DFT results

## amorphous Si3N4 with 4.3 NH2 and 4.3 NH per nm², butanethiol adsorbed, 1.16 nm² cell
r²SCAN+rVV10 results
remark: one patch of a glass that a learned potential made; the slab has a lower form
d(H_ads–N_surf), shortest: 2.03 Å
d(S_ads–H_surf), shortest: 2.50 Å
net Bader charge on the adsorbed molecule: -0.04 e